First-principles data

Task: estimate the harmonic transition-state theory on rev-vdW-DF2 result for the reaction Sc(Me-amd)Cp2* → Sc(Me-amd)(Cp)* + (Cp)* on Sc/Si-terminated ScSi(010) (axes c < a < b) (Me-amd: N,N'-dimethylacetamidinate) (remark: this method missed its lab check on barriers; an adsorbate's ring lies on the surface, and has nearly left its metal).
Answer: log10 k_fwd (s⁻¹) at 200 °C 12.4, log10 k_fwd (s⁻¹) at 300 °C 12.6 and log10 k_fwd (s⁻¹) at 400 °C 12.7

Q: What does harmonic transition-state theory on optB88-vdW//rev-vdW-DF2 give for the reaction SiHCl3* → SiCl3* + H* on Si-terminated IrSi(011) (axes b < a < c) precovered with 2.5 CH2CHCH2 per nm² (in-plane cell area 1.57 nm²) (remark: the same calculation in rev-vdW-DF2 missed its lab check on clean surfaces' barriers; the saddle has no imaginary mode on a rigid slab; may be too fast, as any rise to the separated fragments isn't counted)?
A: The log10 k_fwd (s⁻¹) at 200 °C is 3.7, the log10 k_fwd (s⁻¹) at 300 °C is 5.2, the log10 k_fwd (s⁻¹) at 400 °C is 6.2 and the log₁₀ of the reaction probability per gas-surface collision at 300 °C, without blocking by the layer is -6.6.

Task: estimate the harmonic transition-state theory on r2SCAN+rVV10//rev-vdW-DF2 result for H2_ads + Cl_ads -> HCl_ads + H_ads on Ti5Si3(0001) (mixed Si/Ti-terminated) (remark: the same calculation in rev-vdW-DF2 missed its lab check on barriers; run without spin, with rev-vdW-DF2's change with spin added; the program warned about an electronic state; only an estimate, as no saddle converged).
Answer: log10 of the site-normalized forward rate constant in s⁻¹ at unit coverages, 200 °C -3.5, log10 of the site-normalized forward rate constant in s⁻¹ at unit coverages, 300 °C -0.7, log10 of the site-normalized forward rate constant in s⁻¹ at unit coverages, 400 °C 1.2 and log10 kb (s⁻¹ per site, unit coverages) at 300 °C 10.8

Q: What does harmonic transition-state theory on rev-vdW-DF2 give for the reaction Rh(EtCp)(cod)* + O* → Rh(cyclo[CCH2CH2CHCHCH2CH2CH])(EtCp)* + OH* on Rh(211) precovered with 7.9 O per nm² (1.78 nm² cell, cod: 1,5-cyclooctadiene) (remark: this method missed its lab check on clean surfaces' barriers; the layer rearranges into a higher form than its reference, and a lower one may exist; the barrier may be too high, as the path starts above the reactants' lowest state; the surface itself rearranges; may be too fast, as any rise to the separated fragments isn't counted)?
A: The log10 of the site-normalized forward rate constant in s⁻¹ at unit coverages, 200 °C is -4.0, the log10 of the site-normalized forward rate constant in s⁻¹ at unit coverages, 300 °C is -1.0 and the log10 of the site-normalized forward rate constant in s⁻¹ at unit coverages, 400 °C is 1.0.

Task: estimate the harmonic transition-state theory on r2SCAN+rVV10//rev-vdW-DF2 result for loss of the last ligand from Al(N(CH3)3)* to form Al* and N(CH3)3* on Pt(111) (remark: the same calculation in rev-vdW-DF2 missed its lab check on barriers).
Answer: log10 k_fwd (s⁻¹) at 200 °C -3.5, log10 k_fwd (s⁻¹) at 300 °C -0.5, log10 k_fwd (s⁻¹) at 400 °C 1.5 and log10 kb (s⁻¹ per site, unit coverages) at 300 °C 5.3

Task: estimate the harmonic transition-state theory on RPBE//rev-vdW-DF2 result for the elementary step H2O* → OH* + H* over Ru(10-15) in the presence of 1.8 adsorbed PhEt molecules per nm² (1.69 nm² cell, PhEt: ethylbenzene).
Answer: log10 k_fwd (s⁻¹) at 200 °C 8.7, log10 k_fwd (s⁻¹) at 300 °C 9.4, log10 k_fwd (s⁻¹) at 400 °C 9.9 and log10 kb (s⁻¹ per site, unit coverages) at 300 °C 2.8

Q: What does harmonic transition-state theory on optB88-vdW//rev-vdW-DF2 give for CH3C(CH3)NC(CH3)NCH(CH2)CH2(ads) → CH3C(CH2)NC(CH3)NCH(CH2)CH2(ads) + H(ads) on Al-terminated NiAl(100) (remark: the same calculation in rev-vdW-DF2 missed its lab check on barriers)?
A: The log10 k_fwd (s⁻¹) at 200 °C is 1.7, the log10 k_fwd (s⁻¹) at 300 °C is 3.8, the log10 k_fwd (s⁻¹) at 400 °C is 5.2 and the log10 kb (s⁻¹ per site, unit coverages) at 300 °C is -0.6.

Q: What does harmonic transition-state theory on optB88-vdW//rev-vdW-DF2 give for the reaction Al(CH3CH(CH2)CH3)I2* → Al(CH3CH(CH2)CH3)I* + I* on Al/Cu-terminated θ-CuAl2(101) (remark: the same calculation in rev-vdW-DF2 missed its lab check on barriers)?
A: The log10 k_fwd (s⁻¹) at 200 °C is 12.3, the log10 k_fwd (s⁻¹) at 300 °C is 12.3, the log10 k_fwd (s⁻¹) at 400 °C is 12.3, the log10 kb (s⁻¹ per site, unit coverages) at 300 °C is 11.8 and the log10 of the probability of reaction per surface impingement from the gas at 300 °C is 0.0.

Q: What does harmonic transition-state theory on optB88-vdW//rev-vdW-DF2 give for the reaction TiI4* + H* → TiI3* + HI* on Al-terminated γ-TiAl(110) precovered with 8.8 H per nm² (in-plane cell area 1.37 nm²) (remark: the same calculation in rev-vdW-DF2 missed its lab check on clean surfaces' barriers; the barrier may be too high, as the path starts above the reactants' lowest state; the layer rearranges into a higher form than its reference, and a lower one may exist; the path's real top is probably higher; only an estimate, as no saddle converged; may be too fast, as any rise to the separated fragments isn't counted)?
A: The log10 of the site-normalized forward rate constant in s⁻¹ at unit coverages, 200 °C is -13.1, the log10 of the site-normalized forward rate constant in s⁻¹ at unit coverages, 300 °C is -8.4 and the log10 of the site-normalized forward rate constant in s⁻¹ at unit coverages, 400 °C is -5.1.

Q: What does harmonic transition-state theory on RPBE//rev-vdW-DF2 give for the reaction H2* + Cl* → HCl* + H* on Al/Cu-terminated η2-CuAl(001) (axes b < c < a)?
A: The log10 of the site-normalized forward rate constant in s⁻¹ at unit coverages, 200 °C is -7.9, the log10 of the site-normalized forward rate constant in s⁻¹ at unit coverages, 300 °C is -4.6, the log10 of the site-normalized forward rate constant in s⁻¹ at unit coverages, 400 °C is -2.3 and the log10 kb (s⁻¹ per site, unit coverages) at 300 °C is 9.5.

Task: estimate the harmonic transition-state theory on optB88-vdW//rev-vdW-DF2 result for the elementary step CH2CH2NH2* → CHCH2NH2* + H* at the Co/Si-terminated (110) surface of CoSi2 (remark: the same calculation in rev-vdW-DF2 missed its lab check on barriers).
Answer: log10 k_fwd (s⁻¹) at 200 °C 4.1, log10 k_fwd (s⁻¹) at 300 °C 5.7, log10 k_fwd (s⁻¹) at 400 °C 6.8 and log10 kb (s⁻¹ per site, unit coverages) at 300 °C 6.9

Q: What does harmonic transition-state theory on optB88-vdW//rev-vdW-DF2 give for the reaction TaCp(CO)2* → Ta(CO)2* + (Cp)* on N-terminated ε-TaN(10-11) (remark: the same calculation in rev-vdW-DF2 missed its lab check on barriers; a pose with a barely broken bond is lower; a much lower path may exist)?
A: The log10 k_fwd (s⁻¹) at 200 °C is 2.6, the log10 k_fwd (s⁻¹) at 300 °C is 4.5 and the log10 k_fwd (s⁻¹) at 400 °C is 5.8.

Q: What does harmonic transition-state theory on rev-vdW-DF2 give for the reaction Al(iPr-amd)(CH3)* → Al(iPr-amd)* + CH3* on Al-terminated Ni2Al3(10-11) (iPr-amd: N,N'-diisopropylacetamidinate) (remark: this method missed its lab check on barriers; a much lower path may exist)?
A: The log10 k_fwd (s⁻¹) at 200 °C is 2.6, the log10 k_fwd (s⁻¹) at 300 °C is 4.9, the log10 k_fwd (s⁻¹) at 400 °C is 6.5 and the log10 kb (s⁻¹ per site, unit coverages) at 300 °C is 7.0.

Q: What does harmonic transition-state theory on RPBE//rev-vdW-DF2 give for the reaction IrF6* → IrF5* + F* on Ir(111) precovered with 7.8 O per nm² (1.03 nm² cell) (remark: may be too fast, as any rise to the separated fragments isn't counted)?
A: The log10 k_fwd (s⁻¹) at 200 °C is -3.2, the log10 k_fwd (s⁻¹) at 300 °C is -0.5, the log10 k_fwd (s⁻¹) at 400 °C is 1.4 and the log₁₀ of the reaction probability per gas-surface collision at 300 °C, without blocking by the layer is -14.8.

Q: What does harmonic transition-state theory on optB88-vdW//rev-vdW-DF2 give for the reaction Ni(dmap)2* → Ni(dmap)* + dmap* on Ni/Si-terminated NiSi(111) precovered with 7.8 Ni per nm² (1.54 nm² cell, dmap: 1-dimethylamino-2-propoxide) (remark: the same calculation in rev-vdW-DF2 missed its lab check on clean surfaces' barriers; the barrier may be too high, as the path starts above the reactants' lowest state; DFT didn't follow the whole path; may be too fast, as any rise to the separated fragments isn't counted)?
A: The log10 k_fwd (s⁻¹) at 200 °C is 9.0, the log10 k_fwd (s⁻¹) at 300 °C is 9.6, the log10 k_fwd (s⁻¹) at 400 °C is 10.1 and the log10 of the probability of reaction per surface impingement from the gas at 300 °C is 0.0.

Task: estimate the harmonic transition-state theory on optB88-vdW//rev-vdW-DF2 result for the reaction TiCpCl3* + SiI3* → TiCpCl2* + SiClI3* on Si/Ti-terminated C54-TiSi2(131) (axes a < b < c) (remark: the same calculation in rev-vdW-DF2 missed its lab check on barriers; only an estimate, as no saddle converged; a reactant or product has no intact minimum).
Answer: log10 of the site-normalized forward rate constant in s⁻¹ at unit coverages, 200 °C -5.1, log10 of the site-normalized forward rate constant in s⁻¹ at unit coverages, 300 °C -2.1 and log10 of the site-normalized forward rate constant in s⁻¹ at unit coverages, 400 °C 0.0